First-principles data

DFT (PBEsol) run on Ga2InAl3As2P4 (space group C2) finished: mean electronic relative permittivity = 10.10, long-wavelength refractive index (mean over directions) = 3.177
DFT (PBEsol) run on Mn4Pd4Ge (space group I4/mmm) (remark: not the ground state) finished: bulk modulus = 144 GPa
DFT (PBEsol) run on InGa2P3 (space group Cmc21), +2.4% biaxial strain in the (100) plane, other dimensions held finished: energy relative to the unstrained cell = 14.22 meV/atom, mean in-plane stress, positive in tension = 4.146 GPa
WC run on ZrTiV2N2 (space group Pm) (remark: doubtful: it includes the strain energy of another functional's geometry) finished: energy of formation = -1.32 eV/atom